NaAg3O2 (space group Ibam, #72)
functional: HSE06 hybrid DFT
calculated Eg^dir: 1.78 eV